Computed values

formula & symmetry & system & theory & remark & formation energy per atom [eV per atom] \\
\hline
monoclinic ordered ReW0.5Mo0.5Te4 & Pm, No. 6 & - & PET-OMat-S (machine-learned potential) & doubtful: it includes the strain energy of another functional's geometry & -0.1 \\
trigonal ordered Sn3.5Ge1.5Pb & P3m1, No. 156 & - & PBE+SOC & doubtful: it includes the strain energy of another functional's geometry & 0.1 \\
Ru7Pt & P4/mmm & - & vdW-DF & doubtful: it includes the strain energy of another functional's geometry & 0.5 \\
orthorhombic PIN & Amm2, No. 38 & - & AM05 & doubtful: it includes the strain energy of another functional's geometry & -1.9 \\
hexagonal ordered In0.5Ga0.5S & P-6m2, No. 187 & - & DFT-LDA & - & -0.7 \\
orthorhombic ordered Si0.5Ge0.5 & Imm2, No. 44 & - & DFT (PBE) & - & 0.0 \\
NaLiTa2O6 & R3 & - & DFT (r2SCAN) & doubtful: it includes the strain energy of another functional's geometry & -2.9 \\
cubic magnesium copper arsenide Mg3Cu3As4 & P-43m, No. 215 & - & DFT (PBEsol) & - & -0.1 \\
trigonal ordered VS0.5Se1.5 & P3m1, No. 156 & - & PBE+D3(BJ) & - & -0.8 \\
cubic intermetallic Ag3Bi & Pm-3m, No. 221 & - & DFT (PBE) & - & 0.1 \\
monoclinic intermetallic RhCo2 & C2/m, No. 12 & - & PET-OMat-S (machine-learned potential) & - & 0.1 \\
tetragonal ordered CdSe0.5Te0.5 & P-4m2, No. 115 & - & r2SCAN+rVV10 & doubtful: it includes the strain energy of another functional's geometry & -0.6 \\
monoclinic In4AlSbPAs5 & Cm, No. 8 & - & PET-MAD-S 1.6 (machine-learned potential) & - & -0.3 \\
tetragonal ordered Hf0.5Zr0.5SiO4 & I-4m2, No. 119 & - & DFT (PBE) & - & -3.2 \\
YAlSe3 & R-3c & - & revTPSS & doubtful: it includes the strain energy of another functional's geometry & -1.3 \\
orthorhombic SnHfSiO6 & P222_1, No. 17 & P2221 chemical order, 0% hetero-pairs & MACE-MPA-0 (machine-learned potential) & - & -2.6 \\
trigonal BiAsTe & P3m1, No. 156 & - & vdW-DF-cx & - & 0.0 \\
monoclinic GeSSe & P2/m, No. 10 & - & optB88-vdW & - & -0.2 \\
monoclinic intermetallic Au3Bi2Sn & C2/m, No. 12 & - & DFT (PBEsol) & - & 0.0 \\
cubic intermetallic IrAl2 & Fm-3m, No. 225 & - & DFT (r2SCAN) & - & -0.8 \\
trigonal tantalum tungsten aluminum nitride TaWAl2N4 & P3m1, No. 156 & - & PET-MAD-S 1.6 (machine-learned potential) & - & -1.0 \\
monoclinic PtCo3Ge2Si2 & Pm, No. 6 & - & WC & doubtful: it includes the strain energy of another functional's geometry & -0.5 \\
tetragonal titanium mercury nitride Ti2HgN2 & P4mm, No. 99 & - & DFT (PBEsol) & - & -0.9 \\
Zr4Sn2CN & P-3m1 & - & WC & - & -1.1 \\